Calculated properties

| Crystal | Space group | Case | Method | Remark | Result |
|---|---|---|---|---|---|
| Si | Fd-3m | Si-site Pb at the (111) ESF, in the q = 0 charge state | r2SCAN (VASP) | - | Bader charge of Pb at the site nearest the fault plane -0.1 e; d_min(Pb–Si) at the site closest to the fault plane 2.569 angstrom; off-site shift Δr(Pb) at the site closest to the fault 0.00 angstrom; Q_Bader(Pb), far from the fault -0.2 e; smallest lead–silicon separation well away from the fault 2.575 angstrom; off-center displacement of Pb far from the fault 0.00 angstrom |
| Al | Fm-3m | (111) cleavage with Pb replacing Al atoms at the fracture plane, Pb coverage 3.63 atoms nm⁻² or 1 per 4 primitive 1×1 cells of the plane, no net cell charge, cut through a 2.30 Å interlayer gap, Pb embedded in the bulk before separation | DFT (r2SCAN) | - | net Bader charge of lead -1.24 e; d_min(Pb-Al) 2.82 angstrom; expansion perpendicular to the sheet 0.31 angstrom |
| Cu | Fm-3m | (111) cleavage with Pb replacing Cu atoms at the fracture plane, Pb coverage 4.52 atoms nm⁻² or 1 per 4 primitive 1×1 cells of the plane, no net cell charge, cut through a 2.06 Å interlayer gap, Pb embedded in the bulk before separation | DFT (r2SCAN) | - | net Bader charge of lead 0.14 e; d_min(Pb-Cu) 2.527 angstrom; expansion perpendicular to the sheet 0.40 angstrom |
| corundum (Al2O3) | - | point defect Pb(Al), charge -1, atom: Pb with 6 O at 2.19 to 2.47 Å, part of the defect | DFT (r2SCAN) | - | ground-state partial charge on lead from Bader analysis 1.35 e |
| one Pb atom on free-standing pristine monolayer 1H-WS2 | - | where it lands | r2SCAN+rVV10 | - | Pb Bader charge 0.25 e; Hirshfeld spin population of Pb, N↑ − N↓ 1.44 μ_B; total magnetisation 2 μ_B; d_min(Pb–S) 2.69 angstrom |
| one Pb atom on free-standing graphene with a six-atom hole (one ring) whose 6 rim atoms are replaced by O | - | where it lands | r2SCAN+rVV10 | - | Pb Bader charge 0.84 e; d_min(Pb–O) 2.81 angstrom |
| Mo | Im-3m | Pb solute atom at an Mo lattice site, coherent TB on (112), | DFT (r2SCAN) | - | Bader charge of Pb at the site nearest the fault plane -0.40 e; nearest-neighbour distance of Pb at the site closest to the fault plane 2.825 angstrom; Q_Bader(Pb), far from the fault -0.39 e; shortest bond length of Pb in the bulk-like region away from the fault 2.819 angstrom; V_rel (far from the fault) 6.4 Å^3 |
| Pb adatom on freestanding h-BN monolayer with one B vacancy and 3 O substituents on its rim | - | relaxed adsorption geometry | r2SCAN+rVV10 | - | Pb Bader charge 0.06 e; Hirshfeld spin population of Pb, N↑ − N↓ 1.69 μ_B; total magnetisation 2 μ_B; d_min(Pb–O) 3.00 angstrom |
| single Pb atom on freestanding pristine monolayer 1T-ZrS2 | - | relaxed adsorption geometry | r2SCAN+rVV10 | - | Pb Bader charge 1.08 e; d_min(Pb–S) 2.68 angstrom; d_min(Pb–Zr) 3.50 angstrom |
| PbS | Fm-3m | - | DFT (r2SCAN) | - | Bader charge of Pb (on the site beside 6 S) 1.06 e; Bader charge of S (on the site beside 6 Pb) -1.06 e |
| an extra Pb atom in organosilicate glass (SiCOH) with two methyl groups to three Si | - | charge +1, mean over cells' lowest sites | DFT (r2SCAN) | the glass is a bond-switching model | Pb Bader charge 0.88 e; total magnetisation 1 μ_B |